Calculated properties

Sn3(PO4)F3 (space group R3), (11-20) surface, ending in Sn over F, from the bulk band edges by HSE → ionization energy 6.88 eV
AlBi2Se2BrCl4 (space group P-1, no. 2), (101)-oriented surface, top layer a half-occupied layer of Br, then Cl, from the bulk band edges by r²SCAN+rVV10 → ionization energy 6.64 eV
gallium tantalate (space group C2/m, no. 12), (100)-oriented surface, top layer O, then Ga, O and O, from the bulk band edges by r²SCAN → ionization energy 7.47 eV
SnB2S4 (space group P21/c), (110) surface, ending in SnB over SnS, from the bulk band edges by r²SCAN → ionization energy 5.38 eV
In3AlN4 (space group Cm), (001) surface, ending in half a plane of In over In and N, from the bulk band edges by HSE → ionization energy 5.15 eV
Cu2CdSiSeS3 (space group Cm), (001) surface, ending in half a plane of Cu over SeS, from the bulk band edges by r²SCAN → ionization energy 4.84 eV
C2AS (space group P21, no. 4), (100)-oriented surface, top layer a half-occupied layer of Ca, then Ca, from the bulk band edges by HSE → ionization energy 4.45 eV
TbPS4 (space group I41/acd), (213) surface, ending in S (out of PS) over 2 S (out of Tb2S2), S, 2 S, 2 Tb (out of Tb2S2), P (out of PS) and P3S3, from the bulk band edges by HSE (remark: 4f levels left out) → ionization energy 7.15 eV
praseodymium oxyselenide (space group P-3m1, no. 164), (01-11)-oriented surface, top layer O, then Pr, from the bulk band edges by r²SCAN (remark: 4f levels left out) → ionization energy 5.05 eV
ordered Ca2Ge0.5Si0.5 (space group R-3m, no. 166), (01-12)-oriented surface, top layer 2 Ca, then GeSi, from the bulk band edges by HSE → ionization energy 3.14 eV
Pd(AsF6)2 (space group P-1), (01-2) surface, ending in 2 F over 4 F, from the bulk band edges by HSE → ionization energy 11.21 eV
AlCuTeS (space group Cc, no. 9), (11-1)-oriented surface, top layer S, then Al, from the bulk band edges by r²SCAN → ionization energy 5.13 eV
Ba3SrMo4O16 (space group P1), (001) surface, ending in Sr over O, from the bulk band edges by HSE → ionization energy 7.04 eV
Na2KBN2 (space group I4/mmm, no. 139), (101)-oriented surface, top layer a half-occupied layer of K, then Na, from the bulk band edges by HSE → ionization energy 2.45 eV
Cd2MgSe2S (space group Cmc21, no. 36), (100)-oriented surface, top layer CdSe, then MgS, from the bulk band edges by r²SCAN+rVV10 → ionization energy 6.48 eV
ordered Mg0.5Cd0.5Te (space group Amm2, no. 38), (001)-oriented surface, top layer a half-occupied layer of Mg, then 2 Te, from the bulk band edges by HSE → ionization energy 4.96 eV
Ba4InIrO8 (space group Cmmm), (111) surface, ending in O over 2 Ba, from the bulk band edges by r²SCAN → ionization energy 2.55 eV
MoLa2O6 (space group I41/acd, no. 142), (112)-oriented surface, top layer O, then 2 La, from the bulk band edges by HSE → ionization energy 6.14 eV
C10H8CoN2S2 (space group C2/c), (001) surface, ending in H (out of CHS) over H, C, CS (out of CHS) and C, from the bulk band edges by HSE → ionization energy 5.75 eV
ordered In0.5Al0.5P (space group I-42d, no. 122), (110)-oriented surface, top layer P, then InAl, from the bulk band edges by r²SCAN → ionization energy 5.70 eV
Sn3MnBa4O12 (space group Im-3m, no. 229), (110)-oriented surface, top layer a half-occupied layer of O, then Ba2Sn2O2, from the bulk band edges by r²SCAN+U → ionization energy 6.71 eV
BaSrVF6 (space group P-31c), (10-10) surface, ending in Sr (out of SrVF2) over 2 F, VF2 (out of SrVF2) and 2 F, from the bulk band edges by HSE → ionization energy 2.82 eV
DyLiRb2Br6 (space group Fm-3m, no. 225), (110)-oriented surface, top layer a half-occupied layer of Br, then Rb2LiDyBr2, from the bulk band edges by HSE (remark: 4f levels left out) → ionization energy 7.76 eV
RuNiCa2O6 (space group C2/m, no. 12), (001)-oriented surface, top layer a half-occupied layer of Ni, then O, from the bulk band edges by r²SCAN → ionization energy 4.51 eV
alpha-cobalt metavanadate, (20-1)-oriented surface, top layer O, then V, from the bulk band edges by HSE → ionization energy 9.17 eV
Na2Ni(SO4)2·4H2O (space group P21/c, no. 14), (011)-oriented surface, top layer a half-occupied layer of O, then a half-occupied layer of O, a half-occupied layer of O and Na, from the bulk band edges by r²SCAN+U → ionization energy 7.66 eV
cadmium formate dihydrate (space group P21/c, no. 14), (100)-oriented surface, top layer H, then O and H, from the bulk band edges by HSE → ionization energy 7.52 eV
HgCs3Cl5 (space group Pnma, no. 62), (011)-oriented surface, top layer Cl, then Cl and Cs, from the bulk band edges by HSE → ionization energy 7.40 eV
rutile magnesium fluoride, (110)-oriented surface, top layer F, then Mg2F2, from the bulk band edges by HSE → ionization energy 11.41 eV
chalcopyrite silver gallium selenide (space group I-42d, no. 122), (110)-oriented surface, top layer Se, then AgGa, from the bulk band edges by r²SCAN → ionization energy 5.66 eV
ZnCa2AsN (space group P21/m, no. 11), (001)-oriented surface, top layer Ca, then As, from the bulk band edges by r²SCAN → ionization energy 2.43 eV
AgRb2AsS4 (space group P-1, no. 2), (001)-oriented surface, top layer S, then Rb, from the bulk band edges by HSE → ionization energy 5.02 eV